DFT results

Bi3SbV4O16 (P2) by MACE-MPA-0 (machine-learned potential) (remark: doubtful: the cell and its end members may not have kept one structure) → BiVO4–SbVO4 mixing energy (Pbcn endmembers as reference) -1.367 meV per atom
BiSbV2O8 (#30) by HSE06 hybrid DFT (remark: doubtful: the cell and its end members may not have kept one structure) → BiVO4–SbVO4 mixing energy (Pbcn endmembers as reference) -2.713 meV per atom